1. trigonal Cs5ZrTiF13 (space group P3m1): QSGW least direct gap by QSGW 8.90 eV
2. wurtsalt ZnZrN2: QSGW least direct gap by QSGW 4.41 eV
3. orthorhombic Li5MgAl3TiF20 (space group Cmm2): QSGW least direct gap by QSGW 11.32 eV